VCo3Al2 in No. 123, uniaxial [001] strain of +1.2% | DFT-PBEsol | average Poisson strain -0.465 %
Sn2Ge3Si3 in R3m | DFT-PBEsol | density of states within about 0.2 eV of the Fermi energy 0.055 states/eV per atom | arithmetic mean of the Voigt and Reuss shear moduli 40.84 GPa | E_VRH 101.5 GPa | elastic stiffness c11 122.3 GPa | elastic stiffness c12 39.86 GPa | elastic stiffness c13 32.03 GPa
CaPtPb2O6 in No. 65, uniaxial [100] strain of +4.5% | MACE-MPA-0 (machine-learned potential) (remark: without LO-TO splitting) | highest-frequency Γ mode without LO–TO splitting 524 cm⁻¹
WMnFeAl in No. 216 | hybrid DFT (HSE06) (remark: doubtful) | theoretical energy band gap 0.25 eV